{"formula": "monoclinic Si4N4SO", "sg": "Cm, monoclinic", "xc": "r²SCAN", "remark": "doubtful", "direction-averaged hole mass m_h (harmonic mean) [m₀]": 2.222}
{"formula": "orthorhombic BaCaCuZn4Ge3", "sg": "Pmm2, orthorhombic", "case": "1 + 1 superlattice", "xc": "r²SCAN", "mean Ba–neighbor distance (16 nearest neighbors) [angstrom]": 3.414}
{"formula": "tetragonal NiPdAl", "sg": "P4/nbm, tetragonal", "case": "2 + 2 superlattice", "xc": "GGA-PBEsol", "enthalpy of formation [eV atom⁻¹]": -0.40}
{"formula": "tetragonal Mn2Co4SiGe", "sg": "P4/mmm, tetragonal", "case": "1 + 1 superlattice", "xc": "r²SCAN", "magnetization M [Bohr magnetons per atom]": 1.25}
{"formula": "orthorhombic AgAuCu2Co2Sn2", "sg": "Pmmm, orthorhombic", "case": "2 + 2 superlattice", "xc": "GGA-PBEsol", "magnetization M [Bohr magnetons per atom]": 0.06}
{"formula": "rhombohedral K2TaNbO6", "sg": "R3m, rhombohedral", "case": "1 + 1 superlattice", "xc": "GGA-PBEsol", "remark": "doubtful: two programs disagree under PBEsol", "electron band mass [m₀]": 0.47}
{"formula": "SrMg2SnGe", "sg": "I4mm", "case": "3 + 3 superlattice", "xc": "r²SCAN", "mean atomic volume [Å³ per atom]": 25.6}
{"formula": "orthorhombic LaYScGaC", "sg": "Pmm2, orthorhombic", "case": "2 + 2 superlattice", "xc": "GGA-PBEsol", "volumetric mass density [g/cm^3]": 5.360, "average nearest-neighbor distance ⟨d_NN⟩ [angstrom]": 2.526, "lattice parameter along the a axis [angstrom]": 4.488, "lattice constant b [angstrom]": 4.872, "lattice parameter c [angstrom]": 10.04, "mean Y–neighbor distance (2 nearest neighbors) [angstrom]": 2.411}